C18H12Cl2N2O (space group P-1, No. 2) / r2SCAN+rVV10 / electrons per atom (filled shells, N 2p) 3.2 / band centre from the valence band top (filled shells, N 2p) -4.84 eV / electrons per atom (filled shells, Cl 3p) 5.1 / band centre from the valence band top (filled shells, Cl 3p) -3.30 eV
K2PtTe2 (space group Immm) / r2SCAN+rVV10 / hole mass (along a) 0.98 m_e / hole mass (along b) 1.2 m_e / hole mass (along c) 3.8 m_e
PdPtSe4 (space group P2/m) / r2SCAN+rVV10 / mean interband ε2 from 800 to 2500 nm 34
LaMgAuGa (space group F-43m, No. 216) / r2SCAN / elastic constant (C11) 94.1 GPa / elastic constant (C12) 55.8 GPa / elastic constant (C44) 18.4 GPa
Ca2Pd4AgSn3 (space group P-4m2, No. 115) / r2SCAN / calculated band gap with spin-orbit coupling 0.00 eV
Y3CuSe2 (space group C2/m, No. 12) / r2SCAN / elastic constant (C44) 49.2 GPa / elastic constant (C55) 47.6 GPa / elastic constant (C66) 37.7 GPa / elastic constant (C15) -19.6 GPa / elastic constant (C25) 18.7 GPa / elastic constant (C35) -1.3 GPa
La6BiAs5 (space group C2/m) / r2SCAN+rVV10 / interband ε2 (0.5 eV) 9.9 / interband ε2 (0.75 eV) 10 / interband ε2 (1 eV) 9.9 / interband ε2 (1.25 eV) 9.3 / interband ε2 (1.5 eV) 9.3 / interband ε2 (2 eV) 8.3
Sc2Te3 (space group C2/m, No. 12) / r2SCAN+rVV10 shifted to the HSE06 gap / calculated onset above band gap 1.03 eV / onset of direct absorption at 10 per μm 1.93 eV / direct absorption at 589 nm 18 per μm / efficiency of an ideal solar cell 0.5 μm thick by direct absorption 6.5 %
Hg2CdSe3 (space group Cc, No. 9) / r2SCAN+rVV10 / bulk modulus 54 GPa
LuAg(SO4)2 (space group P2_1/m, No. 11) / r2SCAN / field gradient Vzz (Ag) 8.51 ×10²¹ V/m² / field gradient's asymmetry (Ag) 0.80 / field gradient Vzz (Lu) 13.5 ×10²¹ V/m² / field gradient's asymmetry (Lu) 0.49 / quadrupole coupling size (Lu) 1138 MHz / highest NQR line (Lu) 238 MHz
C12H16N6O6 (space group P2_1/c, No. 14) / r2SCAN+rVV10 / electrons per atom (filled shells, N 2p) 2.9 / band centre from the valence band top (filled shells, N 2p) -5.35 eV
YCo2Al9 (space group P6/mmm, No. 191) / r2SCAN / colour CIELAB (L*) 82 / colour CIELAB (a*) -1 / colour CIELAB (b*) 4 / colour CIELAB (C*) 4